Simulation summary

When a KInSe(001) slab [Cmcm] (slab thickness = 13.0 Å) is calculated with DFT-HSE06 (remark: doubtful: it includes the strain energy of another functional's geometry), the surface energy is 0.44 J/m2.

We ran HSE12s on the (110) surface of Ga-III [I4/mmm] (9.9 Å film) (remark: doubtful: it includes the strain energy of another functional's geometry) and found that its surface energy is 0.61 J/m2. As measured, Ga (Cmce) has a mean surface energy of 0.77 J/m² (293 K).

We ran SG4 on the (11-20) surface of V2ZnN [R-3m] (5.7 Å film) (remark: doubtful: it includes the strain energy of another functional's geometry) and found that its surface energy is 2.60 J/m2.

We ran HISS on a Zr3ZnIn2(110) slab [P4/mmm] (slab thickness = 4.4 Å) (remark: doubtful: it includes the strain energy of another functional's geometry) and found that its surface energy is 1.55 J/m2.

When a GeSiC(110) slab [I41md] (slab thickness = 7.1 Å) is calculated with DFT-PBEsol, the surface energy is 1.27 J/m2.

When an In5N3As2(11-20) slab [R-3m] (slab thickness = 5.2 Å) is calculated with DFT-r2SCAN, the surface energy is 0.74 J/m2.

We ran DFT-r2SCAN on the (10-10) surface of SrPd2In [P63/mmc] (11.9 Å film) and found that its surface energy is 1.13 J/m2.

We ran HSE12s on an YZnRhGe2(100) slab [I-4m2] (slab thickness = 8.0 Å) (remark: doubtful: it includes the strain energy of another functional's geometry) and found that its surface energy is 1.42 J/m2.

When a FeRhAl2(110) slab [P4/mmm] (slab thickness = 8.2 Å) is calculated with MACE-MPA-0 (machine-learned potential), the surface energy is 1.95 J/m2.

We ran SevenNet-0 (machine-learned potential) on a Rh4PdAl5(110) slab [P4/mmm] (slab thickness = 8.3 Å) and found that its surface energy is 1.62 J/m2.

When an IrPt4Ni5(101) slab [P4/mmm] (slab thickness = 10.6 Å) is calculated with DFT-r2SCAN, the surface energy is 2.19 J/m2.

When the (0001) surface of Au2Ga2Sb [P63/mmc] (12.8 Å film) is calculated with DFT-HSE06 (remark: doubtful: it includes the strain energy of another functional's geometry), the surface energy is 0.62 J/m2.

We ran r2SCAN+D3(BJ)+SOC on the (101) surface of ScZr2Zn3 [P4/mmm] (12.4 Å film) (remark: doubtful: it includes the strain energy of another functional's geometry) and found that its surface energy is 2.15 J/m2.

We ran DFT-HSE06 on an ordered PbS0.75Se0.25(010) slab [P21/m] (slab thickness = 10.5 Å) and found that its surface energy is 0.36 J/m2.

We ran SevenNet-0 (machine-learned potential) on the (001) surface of CoCu2 [P2/m] (6.2 Å film) and found that its surface energy is 1.58 J/m2.

We ran DFT-HSE06 on a SrRh2As2(110) slab [P21/c] (slab thickness = 7.8 Å) (remark: doubtful: it includes the strain energy of another functional's geometry) and found that its surface energy is 0.70 J/m2.